Relaxed structures from a DFT study of these cases:
- an O vacancy with added 2 H near the interface of HfO2 on GaN(0001)
- an O vacancy near the interface of HfO2 on GaN(0001)

They can include metastable forms and reference structures, such as a clean host or a free molecule. Learned potentials proposed many of the starting structures, and made any amorphous part.

A periodic cell (Ga75H6Hf36N75O72, charge +2), relaxed in r2SCAN:
264
Lattice="11.4785 0 0 -0.4415 11.47 0 0.3635 -0.1144 23.3649" pbc="T T T"
N 8.933 2.612 0.046
N 6.719 0.432 0.079
N 0.577 1.615 0.138
N 5.775 3.401 0.059
N 2.555 3.996 0.106
N 10.969 4.731 0.116
N 4.875 6.398 0.12
N 10.25 7.881 0.093
N 0.993 10.265 0.104
N 1.827 7.035 0.161
N 7.001 8.647 0.196
N 4.155 9.354 0.205
N 8.006 5.649 0.258
N 9.328 10.941 0.317
N 3.664 0.994 0.352
Ga 4.365 4.582 0.727
Ga 0.549 8.444 0.715
Ga 8.817 9.091 0.726
Ga 8.483 0.857 0.787
Ga 10.718 2.923 0.796
Ga 7.545 3.803 0.777
Ga 1.245 5.27 0.814
Ga 9.831 6.113 0.82
Ga 5.84 10.092 0.843
Ga 2.794 10.611 0.766
Ga 5.391 1.643 0.862
Ga 2.244 2.215 0.897
Ga 6.633 6.869 0.945
Ga 3.543 7.617 0.914
Ga -0.339 11.411 0.971
N 8.47 0.773 2.749
N 7.577 3.823 2.746
N 4.443 4.582 2.719
N 0.513 8.404 2.71
N 8.884 9.145 2.721
N 5.381 1.552 2.793
N 2.268 2.267 2.827
N 10.676 3.01 2.771
N 1.353 5.324 2.768
N 9.779 6.107 2.773
N 6.666 6.863 2.846
N 3.577 7.63 2.83
N 5.826 9.984 2.792
N 2.731 10.678 2.754
N -0.373 11.431 2.868
Ga 6.713 0.283 3.425
Ga 3.612 0.989 3.404
Ga 8.904 2.544 3.409
Ga 5.8 3.342 3.395
Ga 2.696 4.066 3.407
Ga 11.081 4.805 3.414
Ga 8.022 5.594 3.428
Ga 4.891 6.34 3.432
Ga 1.793 7.113 3.406
Ga 10.224 7.901 3.381
Ga 7.133 8.674 3.409
Ga 4.058 9.43 3.408
Ga 0.981 10.153 3.422
Ga 9.313 10.923 3.408
Ga 0.502 1.76 3.46
N 6.709 0.245 5.37
N 3.609 0.997 5.358
N 0.501 1.768 5.404
N 8.906 2.532 5.376
N 5.814 3.314 5.352
N 2.711 4.067 5.369
N 11.094 4.818 5.38
N 8.019 5.594 5.383
N 4.918 6.356 5.379
N 1.818 7.115 5.37
N 10.22 7.887 5.354
N 7.137 8.652 5.367
N 4.053 9.412 5.365
N 0.957 10.167 5.379
N 9.331 10.932 5.368
Ga 11.54 -0.027 5.998
Ga 8.468 0.744 6.014
Ga 5.379 1.516 5.97
Ga 2.28 2.27 5.983
Ga 10.663 3.044 6.036
Ga 7.582 3.807 6.001
Ga 4.484 4.573 5.99
Ga 1.38 5.334 6.007
Ga 9.785 6.108 6.011
Ga 6.688 6.874 6.006
Ga 3.59 7.633 5.994
Ga 0.497 8.387 6.01
Ga 8.897 9.153 6.016
Ga 5.818 9.926 5.997
Ga 2.728 10.682 5.99
N 5.393 1.495 7.917
N 2.283 2.265 7.939
N 4.5 4.566 7.939
N 2.726 10.681 7.942
N 11.543 -0.011 7.962
N 8.475 0.728 7.978
N 10.676 3.046 8.025
N 7.598 3.795 7.965
N 1.386 5.331 7.985
N 9.786 6.1 7.984
N 6.691 6.872 7.974
N 3.594 7.628 7.964
N 0.492 8.385 7.974
N 8.899 9.154 7.979
N 5.818 9.914 7.951
Ga 3.631 1 8.538
Ga 5.818 3.27 8.541
Ga 2.738 4.045 8.537
Ga 6.699 0.217 8.586
Ga 0.537 1.754 8.601
Ga 8.902 2.502 8.596
Ga 11.1 4.845 8.638
Ga 8.014 5.592 8.59
Ga 4.921 6.35 8.581
Ga 1.829 7.125 8.586
Ga 10.203 7.883 8.639
Ga 7.136 8.661 8.633
Ga 4.058 9.419 8.578
Ga 0.953 10.182 8.552
Ga 9.356 10.923 8.631
N 6.709 0.198 10.543
N 3.658 1.004 10.471
N 5.83 3.247 10.479
N 2.771 4.028 10.48
N 4.048 9.431 10.542
N 0.951 10.191 10.492
N 0.566 1.767 10.618
N 8.91 2.474 10.606
N 7.998 5.577 10.553
N 4.9 6.343 10.56
N 1.821 7.123 10.58
N 10.197 7.877 10.606
N 7.125 8.67 10.597
N 9.379 10.92 10.601
N 11.112 4.848 10.685
Ga 2.391 2.263 11.127
Ga 10.679 3.026 11.097
Ga 7.559 3.78 11.076
Ga 4.528 4.518 11.109
Ga 1.486 5.288 11.101
Ga 6.685 6.883 11.14
Ga 3.601 7.664 11.121
Ga 0.48 8.441 11.102
Ga 2.715 10.716 11.083
Ga 11.58 -0.048 11.221
Ga 8.449 0.646 11.174
Ga 5.408 1.484 11.177
Ga 9.711 6.13 11.302
Ga 5.786 9.935 11.265
Ga 8.888 9.15 11.352
H 10.582 2.869 12.833
O 4.754 4.177 12.946
O 2.042 5.288 12.921
H 8.873 9.222 12.904
O 2.494 11.027 12.876
O 5.407 1.248 12.992
O 2.551 2.353 13.028
O 7.516 3.657 12.962
O 6.458 6.853 12.994
O 3.476 7.926 13.028
O 0.675 8.604 12.98
O 0.298 0.059 13.094
O 8.329 0.563 13.112
O 9.335 6.198 13.104
O 5.671 9.909 13.149
H 11.374 5.298 13.829
Hf 1.771 7.121 13.821
Hf 0.729 1.855 13.977
Hf 8.722 2.391 13.98
Hf 6.348 5.044 14.065
Hf 3.924 0.829 14.162
Hf 5.218 8.016 14.181
Hf 1.205 10.172 14.318
Hf 3.29 4.288 14.351
O 11.463 5.932 14.555
O 4.66 6.043 14.576
Hf 6.847 11.027 14.629
O 1.336 3.537 14.958
O 9.169 4.055 15.022
Hf 9.351 6.188 15.05
O 6.869 8.953 14.99
O 1.81 0.837 15.188
O 10.457 1.762 15.205
O 3.02 10.494 15.204
O 2.404 5.904 15.405
O 1.464 8.265 15.437
O 7.718 1.728 15.522
O 3.871 2.505 15.486
O 7.413 6.205 15.548
O 5.551 0.396 15.566
O 5.96 4.05 15.762
O 11.312 10.133 15.772
O 8.53 10.737 15.863
O 4.294 8.384 16.068
O 9.689 7.911 16.228
Hf 0.722 4.895 16.352
Hf 10.719 0.166 16.642
Hf 7.866 8.887 16.702
Hf 5.96 2.217 16.76
Hf 9.377 3.157 16.931
O 10.046 5.268 16.874
Hf 4.174 10.358 16.863
Hf 2.98 7.123 16.976
Hf 2.506 2.132 17.148
O 6.226 10.178 17.111
Hf 0.023 8.591 17.189
O 2.443 4.286 17.285
O 4.624 5.839 17.284
O 11.443 3.42 17.438
Hf 6.629 5.464 17.43
O 0.757 6.603 17.426
O 0.85 1.074 17.602
O 7.527 3.49 17.562
O 3.569 0.493 17.763
O 2.08 8.922 17.836
O 6.867 7.511 17.868
O 9.771 1.428 17.975
O 4.409 2.806 18.146
O 10.578 10.195 18.151
O 6.16 0.936 18.379
O 8.172 9.571 18.685
Hf 3.793 4.724 18.808
O 8.404 5.865 18.799
Hf 10.356 5.725 18.868
O 4.434 9.828 18.852
O 3.039 6.703 19.028
O 10.599 7.718 19.09
Hf 11.503 2.241 19.174
O 5.83 4.851 19.249
Hf 6.38 10.578 19.166
O 2.049 2.772 19.291
O 10.09 3.765 19.514
Hf 4.351 1.103 19.697
Hf 2.857 8.896 19.718
Hf 7.807 7.602 19.753
Hf 9.654 10.461 19.946
O 11.412 0.546 20.291
O 8.384 0.16 20.433
O 2.392 10.697 20.395
O 6.403 8.937 20.466
O 5.557 2.482 20.718
O 5.739 0.038 20.769
O 1.349 5.132 20.784
O 3.882 4.674 20.95
O 1.382 7.896 20.878
O 10.052 5.92 21.029
O 9.047 8.697 20.953
O 4.009 7.879 21.093
O 11.604 2.849 21.246
O 7.935 3.432 21.225
Hf 6.127 4.397 21.182
O 6.849 6.452 21.185
O 11.162 9.861 21.247
O 2.941 1.514 21.279
Hf 10.865 7.834 21.316
Hf 7.131 1.341 21.509
Hf 2.075 3.349 21.471
Hf 2.646 6.427 21.487
Hf 1.451 -0.071 21.616
Hf 9.967 3.94 21.625
Hf 5.746 8.04 22.11
H 8.262 5.772 22.633
H 3.989 0.982 22.7
H 9.782 10.838 22.669

A periodic cell (Ga75H6Hf36N75O72, charge +2), relaxed in r2SCAN:
264
Lattice="11.4785 0 0 -0.4415 11.47 0 0.3635 -0.1144 23.3649" pbc="T T T"
N 8.955 2.595 0.037
N 5.786 3.341 0.025
N 4.918 6.341 0.05
N 6.724 0.402 0.063
N 0.558 1.569 0.145
N 2.566 3.947 0.096
N 10.991 4.718 0.102
N 1.836 7.004 0.073
N 10.248 7.87 0.132
N 0.99 10.236 0.096
N 8.031 5.609 0.228
N 7.008 8.607 0.167
N 4.179 9.322 0.171
N 9.321 10.915 0.324
N 3.67 0.952 0.35
Ga 4.384 4.536 0.697
Ga 0.575 8.416 0.719
Ga 2.806 10.567 0.748
Ga 8.48 0.84 0.779
Ga 10.734 2.901 0.806
Ga 7.543 3.769 0.763
Ga 1.275 5.251 0.786
Ga 9.841 6.086 0.829
Ga 3.572 7.584 0.84
Ga 8.803 9.076 0.754
Ga 5.839 10.053 0.82
Ga 5.394 1.599 0.865
Ga 2.243 2.169 0.887
Ga 6.645 6.831 0.93
Ga -0.342 11.367 0.991
N 8.47 0.758 2.74
N 7.575 3.802 2.729
N 4.448 4.554 2.69
N 1.36 5.303 2.74
N 0.52 8.376 2.699
N 8.88 9.125 2.727
N 2.732 10.65 2.74
N 5.38 1.527 2.79
N 2.266 2.239 2.815
N 10.678 2.993 2.768
N 9.778 6.082 2.769
N 6.67 6.838 2.827
N 3.582 7.597 2.772
N 5.832 9.96 2.775
N -0.373 11.405 2.878
Ga 6.713 0.26 3.42
Ga 3.611 0.963 3.403
Ga 8.901 2.529 3.409
Ga 5.8 3.32 3.389
Ga 2.7 4.042 3.393
Ga 11.089 4.789 3.412
Ga 8.02 5.569 3.428
Ga 4.889 6.314 3.411
Ga 1.807 7.087 3.392
Ga 10.226 7.878 3.378
Ga 7.127 8.649 3.413
Ga 4.06 9.398 3.381
Ga 0.986 10.127 3.422
Ga 9.307 10.907 3.414
Ga 0.505 1.74 3.464
N 5.808 3.304 5.341
N 10.213 7.87 5.341
N 4.047 9.391 5.337
N 6.703 0.237 5.362
N 3.604 0.984 5.357
N 0.498 1.757 5.402
N 8.896 2.527 5.373
N 2.705 4.053 5.354
N 11.089 4.809 5.373
N 8.009 5.578 5.379
N 4.911 6.338 5.356
N 1.811 7.098 5.353
N 7.131 8.635 5.366
N 0.95 10.148 5.373
N 9.325 10.921 5.365
Ga 8.464 0.736 6.011
Ga 5.376 1.513 5.974
Ga 2.276 2.262 5.992
Ga 10.656 3.035 6.036
Ga 7.566 3.796 6.017
Ga 4.476 4.558 5.989
Ga 1.375 5.317 6.012
Ga 9.773 6.096 6.013
Ga 6.674 6.855 6.007
Ga 3.584 7.615 5.981
Ga 0.487 8.368 6.009
Ga 8.898 9.139 6.014
Ga 5.805 9.917 5.981
Ga 2.724 10.662 5.979
Ga 11.096 11.432 5.998
N 5.391 1.512 7.921
N 4.487 4.559 7.932
N 3.577 7.615 7.939
N 5.799 9.922 7.929
N 2.715 10.664 7.926
N 11.538 -0.012 7.957
N 8.474 0.73 7.966
N 2.279 2.266 7.951
N 10.663 3.043 8.013
N 7.567 3.793 7.984
N 1.365 5.319 7.986
N 9.756 6.098 7.982
N 6.667 6.864 7.976
N 0.463 8.373 7.968
N 8.903 9.149 7.973
Ga 3.631 0.982 8.521
Ga 0.938 10.168 8.543
Ga 6.698 0.226 8.571
Ga 0.523 1.757 8.602
Ga 8.89 2.508 8.601
Ga 5.787 3.285 8.603
Ga 2.735 4.055 8.567
Ga 11.065 4.843 8.648
Ga 7.992 5.587 8.611
Ga 4.887 6.335 8.589
Ga 1.811 7.122 8.582
Ga 7.126 8.672 8.585
Ga 4.043 9.397 8.564
Ga 9.351 10.924 8.628
Ga 10.182 7.864 8.672
N 3.673 0.975 10.447
N 6.727 0.222 10.518
N 2.768 4.056 10.51
N 1.787 7.131 10.543
N 7.12 8.709 10.528
N 4.036 9.404 10.524
N 0.932 10.177 10.479
N 0.556 1.777 10.625
N 8.898 2.5 10.588
N 5.78 3.281 10.569
N 7.941 5.588 10.587
N 4.854 6.338 10.555
N 9.377 10.933 10.594
N 11.025 4.862 10.665
N 10.156 7.851 10.67
Ga 6.621 6.944 11.043
Ga 2.413 2.264 11.052
Ga 10.661 3.043 11.13
Ga 7.541 3.771 11.117
Ga 1.403 5.294 11.091
Ga 3.554 7.644 11.144
Ga 0.462 8.431 11.123
Ga 2.703 10.691 11.054
Ga 11.583 -0.051 11.215
Ga 8.465 0.691 11.181
Ga 5.415 1.477 11.177
Ga 5.776 9.954 11.187
Ga 4.484 4.56 11.307
Ga 8.857 9.174 11.336
Ga 9.63 6.107 11.412
H 10.637 2.918 12.849
O 2.681 2.191 12.919
O 1.73 5.273 12.873
O 6.401 7.121 12.887
H 8.781 9.271 12.893
O 2.555 10.902 12.861
O 5.531 1.225 12.996
O 7.617 3.711 13.026
O 0.66 8.59 12.997
O 0.343 0.023 13.087
O 8.456 0.69 13.094
O 3.429 7.795 13.053
O 5.663 10.012 13.063
O 4.843 4.536 13.171
O 9.008 6.054 13.258
Hf 0.949 1.896 13.815
Hf 1.621 6.973 13.81
Hf 6.759 5.432 13.906
Hf 3.99 0.742 14.09
H 10.428 0.534 14.226
Hf 8.762 2.534 14.172
Hf 5.108 8.226 14.172
Hf 1.233 10.129 14.347
Hf 6.854 11.135 14.467
O 0.007 6.025 14.714
O 10.485 1.303 14.845
O 5.156 6.351 14.854
O 6.824 9.067 14.961
O 1.982 0.814 15.087
Hf 4.097 4.586 15.133
Hf 9.578 6.197 15.222
O 3.094 10.4 15.164
O 1.076 3.191 15.283
O 7.569 1.651 15.391
O 2.545 5.987 15.382
O 5.573 0.26 15.538
O 4.076 2.423 15.468
O 9.339 3.916 15.481
O 1.389 8.293 15.511
O 6.008 4.117 15.651
O 7.61 6.145 15.655
O -0.143 10.291 15.832
O 8.474 10.801 15.918
Hf 0.799 4.906 16.238
O 9.706 8.033 16.189
O 4.296 8.443 16.152
Hf 10.598 0.216 16.748
Hf 5.95 2.126 16.688
Hf 7.814 8.923 16.663
Hf 2.504 2.077 16.916
Hf 4.201 10.392 16.892
O 2.634 4.157 16.988
Hf 2.956 7.241 17.023
O 10.284 5.503 17.075
O 4.485 5.679 17.131
Hf 0.002 8.641 17.162
O 6.214 10.066 17.24
Hf 6.545 5.446 17.381
O 0.782 1.244 17.509
O 7.296 3.403 17.585
O 0.981 6.601 17.551
O 3.485 0.468 17.712
Hf 9.221 3.775 17.666
O 9.843 1.787 17.917
O 0.287 3.917 17.93
O 6.921 7.446 17.857
O 2.024 8.985 17.906
O 4.47 2.801 18.065
O 10.591 10.271 18.198
O 6.031 0.811 18.293
O 8.302 5.514 18.644
O 8.227 9.537 18.67
Hf 3.672 4.625 18.784
O 4.394 9.827 18.903
O 3.205 6.748 19.026
O 10.478 7.605 19.009
Hf 11.225 5.697 19.084
Hf 11.582 2.297 19.16
O 5.664 4.924 19.234
Hf 6.368 10.476 19.224
O 2.309 2.726 19.282
Hf 4.308 1.169 19.575
O 10.09 3.81 19.601
Hf 8.028 7.384 19.583
Hf 2.823 8.983 19.75
Hf 9.614 10.448 19.978
O 11.359 0.607 20.312
O 1.429 5.135 20.288
O 8.351 0.149 20.415
O 6.478 8.768 20.357
O 2.308 10.756 20.391
O 5.535 2.51 20.637
O 5.704 0.06 20.746
O 1.291 7.804 20.752
O 9.04 8.645 20.936
O 3.821 4.681 20.979
O 10.239 5.908 21.035
Hf 6.142 4.405 21.12
O 6.994 6.376 21.122
O 0.224 2.957 21.232
O 7.928 3.417 21.201
O 3.969 7.923 21.159
O 11.145 9.882 21.255
O 2.91 1.51 21.358
Hf 2.191 3.333 21.44
Hf 2.662 6.452 21.363
Hf 10.817 7.878 21.405
Hf 7.071 1.332 21.498
Hf 1.393 -0.016 21.652
Hf 9.975 3.931 21.681
Hf 5.841 7.968 22.025
H 8.247 5.751 22.61
H 4.005 0.93 22.698
H 9.782 10.807 22.678

A periodic cell (Ga75H6Hf36N75O72, charge +2), relaxed in r2SCAN:
264
Lattice="11.4785 0 0 -0.4415 11.47 0 0.3635 -0.1144 23.3649" pbc="T T T"
N 6.714 0.423 0.073
N 0.565 1.599 0.15
N 8.937 2.605 0.05
N 5.775 3.384 0.057
N 2.553 3.984 0.107
N 10.972 4.727 0.121
N 4.881 6.386 0.116
N 1.827 7.027 0.147
N 10.246 7.877 0.102
N 0.992 10.259 0.102
N 6.996 8.642 0.205
N 4.158 9.35 0.215
N 8.005 5.645 0.263
N 9.323 10.93 0.318
N 3.664 0.981 0.352
Ga 4.365 4.572 0.71
Ga 0.553 8.438 0.7
Ga 8.81 9.083 0.722
Ga 8.478 0.848 0.771
Ga 10.717 2.918 0.787
Ga 7.545 3.793 0.761
Ga 1.249 5.266 0.8
Ga 9.832 6.107 0.815
Ga 5.837 10.086 0.843
Ga 2.792 10.6 0.76
Ga 5.389 1.631 0.858
Ga 2.241 2.203 0.88
Ga 6.626 6.864 0.939
Ga 3.546 7.607 0.894
Ga -0.344 11.391 0.97
N 8.463 0.76 2.741
N 7.569 3.813 2.738
N 4.442 4.572 2.71
N 0.51 8.396 2.703
N 8.876 9.137 2.722
N 5.375 1.54 2.793
N 2.266 2.252 2.817
N 10.672 3.002 2.779
N 1.35 5.315 2.771
N 9.774 6.098 2.782
N 6.658 6.856 2.844
N 3.574 7.62 2.819
N 5.822 9.975 2.797
N 2.725 10.666 2.755
N -0.38 11.414 2.869
Ga 6.707 0.273 3.421
Ga 3.608 0.976 3.398
Ga 0.504 1.741 3.439
Ga 8.889 2.531 3.385
Ga 5.793 3.332 3.384
Ga 2.699 4.05 3.383
Ga 11.077 4.797 3.401
Ga 8.007 5.584 3.409
Ga 4.883 6.331 3.423
Ga 1.793 7.111 3.385
Ga 10.221 7.901 3.364
Ga 7.126 8.665 3.407
Ga 4.054 9.419 3.399
Ga 0.978 10.141 3.418
Ga 9.304 10.913 3.403
N 5.806 3.302 5.346
N 10.213 7.893 5.344
N 6.699 0.233 5.368
N 3.601 0.983 5.356
N 0.504 1.742 5.388
N 8.883 2.516 5.359
N 2.716 4.047 5.351
N 11.088 4.81 5.415
N 7.994 5.584 5.37
N 4.904 6.346 5.375
N 1.813 7.117 5.356
N 7.129 8.642 5.37
N 4.045 9.4 5.361
N 0.95 10.15 5.38
N 9.322 10.924 5.367
Ga 1.42 5.334 5.944
Ga 9.742 6.131 5.948
Ga 8.454 0.727 6.011
Ga 5.37 1.505 5.966
Ga 2.278 2.256 5.978
Ga 10.644 2.987 5.963
Ga 7.568 3.796 5.993
Ga 4.482 4.563 5.987
Ga 6.668 6.868 6.006
Ga 3.583 7.628 5.995
Ga 0.49 8.377 6.016
Ga 8.885 9.15 6.02
Ga 5.805 9.916 5.995
Ga 2.721 10.667 5.99
Ga 11.093 11.421 5.995
N 5.383 1.487 7.912
N 2.273 2.257 7.933
N 4.486 4.558 7.936
N 5.801 9.904 7.948
N 2.712 10.661 7.941
N 11.534 -0.025 7.959
N 8.467 0.718 7.973
N 10.66 3.006 7.992
N 7.587 3.788 7.957
N 1.407 5.324 7.963
N 9.752 6.107 7.964
N 6.674 6.862 7.976
N 3.572 7.614 7.964
N 0.477 8.363 7.985
N 8.894 9.142 7.987
Ga 11.093 4.822 8.161
Ga 3.621 0.981 8.531
Ga 5.802 3.263 8.543
Ga 6.687 0.206 8.584
Ga 0.538 1.732 8.604
Ga 8.877 2.491 8.596
Ga 2.741 4.022 8.558
Ga 7.984 5.578 8.6
Ga 4.897 6.342 8.593
Ga 1.818 7.119 8.618
Ga 7.122 8.657 8.632
Ga 4.044 9.399 8.591
Ga 0.94 10.167 8.564
Ga 9.348 10.917 8.641
Ga 10.193 7.877 8.665
N 6.7 0.196 10.533
N 3.643 0.983 10.454
N 5.815 3.246 10.475
N 2.765 4.012 10.496
N 4.032 9.405 10.55
N 0.931 10.17 10.502
N 0.551 1.767 10.595
N 8.905 2.479 10.582
N 7.974 5.573 10.555
N 4.865 6.339 10.559
N 1.791 7.089 10.601
N 10.173 7.85 10.634
N 7.113 8.677 10.587
N 9.374 10.925 10.609
Ga 2.382 2.236 11.133
Ga 7.542 3.767 11.087
Ga 6.64 6.9 11.132
Ga 0.462 8.424 11.141
Ga 2.705 10.696 11.086
Ga 8.433 0.645 11.189
Ga 5.392 1.479 11.16
Ga 10.652 2.948 11.185
Ga 4.534 4.519 11.161
Ga 1.568 5.276 11.237
Ga 3.57 7.651 11.194
Ga 11.578 -0.054 11.255
Ga 5.768 9.936 11.273
Ga 9.598 6.178 11.424
Ga 8.863 9.162 11.358
N 11.121 4.832 11.469
H 11.135 4.826 12.499
H 10.535 2.603 12.861
H 8.857 9.234 12.908
O 2.51 10.985 12.872
O 5.389 1.281 12.965
O 2.538 2.291 13.003
O 7.569 3.65 12.953
O 4.875 4.257 12.978
O 2.247 5.278 12.998
O 6.369 6.932 12.964
O 0.62 8.591 13.008
O 0.327 0.083 13.112
O 8.317 0.573 13.112
O 3.385 7.897 13.073
O 5.647 9.945 13.141
O 9.044 6.237 13.177
Hf 1.586 7.022 13.898
Hf 0.786 1.87 14.034
Hf 8.732 2.379 14.027
Hf 3.935 0.814 14.148
Hf 6.552 5.166 14.061
Hf 5.114 8.06 14.198
Hf 1.237 10.145 14.337
Hf 3.527 4.388 14.478
O 11.453 5.929 14.6
Hf 6.852 11.015 14.643
O 4.783 6.092 14.659
O 6.824 8.956 14.981
O 1.532 3.449 15.109
O 9.084 4.071 15.054
Hf 9.476 6.197 15.087
O 1.878 0.796 15.18
O 10.472 1.801 15.246
O 3.074 10.454 15.179
O 2.455 5.941 15.446
O 5.563 0.39 15.541
O 3.974 2.488 15.502
O 1.469 8.274 15.478
O 7.72 1.7 15.553
O 7.485 6.281 15.626
O 5.962 4.091 15.687
O -0.145 10.157 15.789
O 8.538 10.703 15.855
O 4.285 8.401 16.131
Hf 0.731 4.92 16.306
O 9.706 7.933 16.266
Hf 10.696 0.161 16.654
Hf 5.937 2.241 16.712
Hf 7.83 8.83 16.681
O 10.056 5.249 16.899
Hf 4.19 10.404 16.868
Hf 9.375 3.183 16.971
Hf 2.973 7.155 17.025
Hf 2.488 2.202 17.096
O 6.242 10.185 17.105
Hf 0.022 8.61 17.211
O 2.457 4.341 17.33
O 4.629 5.849 17.3
O 11.477 3.455 17.449
Hf 6.637 5.489 17.424
O 7.501 3.514 17.543
O 0.741 6.591 17.481
O 0.848 1.104 17.561
O 3.554 0.528 17.729
O 6.827 7.526 17.915
O 2.049 8.929 17.882
O 9.777 1.444 17.996
O 4.424 2.842 18.13
O 10.592 10.22 18.17
O 6.12 0.928 18.338
O 8.182 9.567 18.671
Hf 3.811 4.743 18.818
O 8.45 5.899 18.784
O 4.433 9.842 18.849
Hf 10.425 5.742 18.868
O 3.067 6.734 19.075
O 10.582 7.744 19.119
Hf 11.524 2.249 19.156
Hf 6.382 10.587 19.153
O 2.093 2.732 19.287
O 5.854 4.882 19.262
O 10.093 3.77 19.503
Hf 4.332 1.147 19.648
Hf 7.836 7.611 19.744
Hf 2.861 8.942 19.738
Hf 9.643 10.476 19.947
O 11.406 0.565 20.29
O 8.369 0.176 20.418
O 2.37 10.739 20.381
O 6.412 8.957 20.467
O 5.722 0.067 20.743
O 5.558 2.51 20.692
O 1.363 5.135 20.715
O 1.369 7.919 20.88
O 3.891 4.691 20.966
O 10.081 5.921 21.037
O 9.038 8.725 20.977
O 4 7.919 21.126
O 11.629 2.866 21.239
O 7.942 3.44 21.228
Hf 6.137 4.415 21.175
O 6.87 6.471 21.191
O 2.948 1.527 21.308
Hf 10.856 7.859 21.317
O 11.152 9.886 21.261
Hf 2.101 3.362 21.447
Hf 2.638 6.446 21.444
Hf 7.106 1.347 21.496
Hf 1.437 -0.039 21.615
Hf 9.973 3.943 21.602
Hf 5.761 8.046 22.09
H 8.267 5.771 22.637
H 3.988 0.967 22.699
H 9.788 10.816 22.671
